crystal	symmetry	system	method	energy relative to the unstrained cell [meV/atom]	uniaxial stress, positive in tension [GPa]
GeSi3O8	C2	-1.2% uniaxial strain along [010]	SevenNet-l3i5+D3(BJ) (machine-learned potential)	0.299	-0.570